Calculated properties

Formula & Symmetry & Functional & E$_f$ [eV per atom] \\
\hline
GdYSiO$_5$ & P2$_1$/c, #14 & HSE06 & -3.46 \\